According to r2SCAN meta-GGA, a (1 0 0)-oriented surface of SnHfO4 (space group Cmmm, No. 65) (t_film = 13.5 Å) has a surface energy γ of 1.18 J/m^2.
At the PET-MAD-S 1.6 (machine-learned potential) level, a (0 1 0)-oriented surface of ordered PdSi0.5Ge0.5 (space group Pmc2_1, No. 26) (t_film = 12.3 Å) shows a surface energy γ of 1.53 J/m^2.
According to DFT (PBEsol), a (0 0 1)-oriented surface of ordered Rb0.5Li0.5F (space group C2/c, No. 15) (t_film = 11.6 Å) has a surface energy γ of 0.40 J/m^2.
At the DFT (PBE) level, a (1 1 0)-oriented surface of NiCuAl2 (space group P4/mmm, No. 123) (t_film = 6.2 Å) shows a surface energy γ of 1.29 J/m^2.
According to DFT (PBE), a (1 0 1)-oriented surface of CaFe2P2 (space group I4/mmm, No. 139) (t_film = 3.6 Å) (remark: doubtful) has a surface energy γ of 1.65 J/m^2.
At the DFT (PBEsol) level, the (0001) surface of alpha-quartz BeF2 (space group P3121) (5.2 Å film) shows a surface energy γ of 0.87 J/m^2.
According to DFT (PBEsol), a (1 0 1)-oriented surface of HfWO4 (space group P4/mmm, No. 123) (t_film = 8.6 Å) has a surface energy γ of 1.07 J/m^2.
According to r2SCAN meta-GGA, the (010) surface of GaAlN2 (space group Cm) (4.8 Å film) (remark: doubtful: it includes the strain energy of another functional's geometry) has a surface energy γ of 2.29 J/m^2.
According to r2SCAN meta-GGA, a (0 0 1)-oriented surface of rock-salt sodium chloride (space group Fm-3m, No. 225) (t_film = 5.6 Å) has a surface energy γ of 0.20 J/m^2. When it is measured, the surface energy is 0.3 J/m² ((001) face, extrapolated to 0 K, cleavage or contact angle).
According to MACE-MPA-0 (machine-learned potential), a (0 0 1)-oriented surface of Al4SiO8 (space group C2/m, No. 12) (t_film = 7.4 Å) has a surface energy γ of 1.37 J/m^2.
According to MACE-MPA-0+D3(BJ) (machine-learned potential), a (1 0 0)-oriented surface of InAl2SbAs2 (space group Imm2, No. 44) (t_film = 10.5 Å) has a surface energy γ of 0.71 J/m^2.
According to r2SCAN+rVV10, a (0 1 0)-oriented surface of Pb3SSe2 (space group Immm, No. 71) (t_film = 9.1 Å) (remark: doubtful: it includes the strain energy of another functional's geometry) has a surface energy γ of 0.41 J/m^2.
According to DFT-LDA, a (0 1 0)-oriented surface of ordered Sn0.2Ge0.8Se0.4Te0.6 (space group Cm, No. 8) (t_film = 6.2 Å) (remark: doubtful: it includes the strain energy of another functional's geometry) has a surface energy γ of 0.50 J/m^2.
At the r2SCAN meta-GGA level, a (1 1 1)-oriented surface of L12 PtCu3 (t_film = 10.8 Å) shows a surface energy γ of 1.63 J/m^2.
According to PET-MAD-S 1.6 (machine-learned potential), the (11-20) surface of AgInTe2 (space group R3m) (7.0 Å film) has a surface energy γ of 0.24 J/m^2.
According to SevenNet-0+D3(BJ) (machine-learned potential), a (0 1 0)-oriented surface of CSi2N4 (space group P2_1/m, No. 11) (t_film = 5.5 Å) has a surface energy γ of 1.01 J/m^2.
At the PET-OMat-S (machine-learned potential) level, the (010) surface of HfTiC (space group Cmmm) (11.5 Å film) shows a surface energy γ of 2.08 J/m^2.
At the PET-OMat-S (machine-learned potential) level, a (1 0 0)-oriented surface of TaSiAs (space group P4/nmm, No. 129) (t_film = 7.0 Å) shows a surface energy γ of 1.93 J/m^2.
According to DFT (PBEsol), the (110) surface of HfTa2C3 (space group I4/mmm) (9.0 Å film) has a surface energy γ of 1.75 J/m^2.
According to rSCAN, the (10-10) surface of wurtzite InN (space group P63mc) (12.4 Å film) (remark: doubtful: it includes the strain energy of another functional's geometry) has a surface energy γ of 1.43 J/m^2.
At the MACE-MPA-0 (machine-learned potential) level, a (0 0 1)-oriented surface of G-phase MnAl12 (t_film = 7.4 Å) shows a surface energy γ of 1.11 J/m^2.
At the DFT (PBE) level, the (010) surface of Ni2GeSi (space group P21/m) (3.4 Å film) shows a surface energy γ of 1.30 J/m^2.
According to DFT (PBEsol), a (1 1 0)-oriented surface of NiW (space group P4/mmm, No. 123) (t_film = 5.6 Å) has a surface energy γ of 3.25 J/m^2.
At the DFT (PBE) level, a (1 1 0)-oriented surface of B2 YAu (t_film = 10.2 Å) shows a surface energy γ of 0.93 J/m^2.